Computed values

AgHgS in Ima2
functional: PBEsol+D3(BJ)
average electron effective mass: 0.43 m₀